amorphous SiO2 with 4.1 OH per nm², isopropoxodimethylaluminium adsorbed on a full inhibitor layer of (dimethylamino)trimethylsilane (bound by SiMe3(NMe2) + H* → SiC3H9* + C2H7N; 2.8 per nm²), less one molecule per cell,, 1.45 nm² cell | transition-state theory on rev-vdW-DF2//r2SCAN+rVV10 (remark: not checked against measurements; one patch of a glass that a learned potential made; the slab has a lower form; with estimated vibrations) | Arrhenius desorption activation energy of the intact molecule at 250 °C 0.88 eV | log10 of the rate constant for non-dissociative desorption in s⁻¹ at 150 °C 9.5 | log10 of the rate constant for non-dissociative desorption in s⁻¹ at 250 °C 11.5 | log10 of the rate constant for non-dissociative desorption in s⁻¹ at 350 °C 12.8